First-principles data

According to optB88-vdW//rev-vdW-DF2, the reaction Ti(CH3)2Cp2* → Ti(CH2)(CH3)Cp2* + H* on N/Ti-terminated TiN(100) (remark: the same calculation in rev-vdW-DF2 missed its lab check) has an activation barrier from the adsorbed reactant of 1.25 eV and an energy of the transition state relative to the gas-phase reactant of 0.20 eV.

According to optB88-vdW//rev-vdW-DF2, the decomposition of CH3OH* into CH3O* and H* over Ir(111) with MeCp preadsorbed at 1.9 × 10¹⁴ cm⁻² (supercell area of 1.61 nm²) (remark: the same calculation in rev-vdW-DF2 missed its lab check on clean surfaces' barriers) has an activation barrier from the adsorbed reactant of 0.67 eV and a reverse activation barrier from the separately adsorbed products of 0.59 eV.

At the RPBE//rev-vdW-DF2 level, the reaction Ru(CH2CHCH2)2(cod)* → Ru(CH2CHCH2)(cod)* + CH2CHCH2* on Ru(0001) precovered with 1.9 CH2CHCH2 per nm² (1.59 nm² cell, cod: 1,5-cyclooctadiene) (remark: the path may rise further; a lower path may have been missed; only an estimate, as no saddle converged; the reactant is unbound in this method, so this means little) shows an activation barrier from the adsorbed reactant of 0.75 eV.

According to rev-vdW-DF2, bond scission in Al(CH3)3* to give Al(CH3)2* and CH3* on Al-terminated Al3Ta(110) with a pre-existing I adlayer of 5.7 atoms per nm² (supercell area of 1.4 nm²) (remark: this method missed its lab check on clean surfaces' barriers; the layer rearranges into a higher form than its reference, and a lower one may exist; it may split as it lands; only an estimate, as no saddle converged) has an activation barrier from the adsorbed reactant of 0.41 eV.